First-principles data

Sr2PaP3 (space group Immm) by r2SCAN+rVV10 => lowest zone-center optical phonon frequency 65 cm^-1, highest zone-centre phonon wavenumber with the longitudinal-optical (LO) correction 319 cm^-1, average frequency ω_avg of the polar lattice vibrations 80 cm^-1
SmTm9Bi2Pt2Sn7Ge2SiO42 (space group C2/m) by r2SCAN meta-GGA (remark: 4f moments left out) => net magnetic moment μ 0.00 μ_B/atom
HfSn2O4 (space group P42/mbc) by r2SCAN+rVV10 => D_calc 6.73 g/cm^3, decomposition energy (negative if stable) 98 meV atom⁻¹, cohesive energy (E_coh) 5.97 eV/atom
Li2CaO2 (space group P-3m1) by a fit to the RPA's screening (on r2SCAN's bands) => screening wavenumber 1.39 Å⁻¹
Li2Si13C13 (space group R3m) by DFT (PBEsol) => V/N 10.7 Å3/atom
Hf2TiPt2AuZn3 (space group Cmcm), (010) surface by DFT (PBEsol) => specific surface energy 1.74 J m⁻²
BaMgCdBiSb(101) slab (space group P2/m) by r2SCAN meta-GGA => specific surface energy 0.47 J m⁻²
La2Y5Ac4ScO18 (space group P21/c) by r2SCAN meta-GGA => D_calc 7.04 g/cm^3, decomposition energy (negative if stable) 17 meV atom⁻¹, cohesive energy (E_coh) 7.01 eV/atom